Calculated properties

| Compound | Symmetry | Functional | ΔH_f [eV atom⁻¹] |
|---|---|---|---|
| titanium tin tungsten oxide TiSnWO7 | P21/c, #14 | r2SCAN+rVV10 | -2.48 |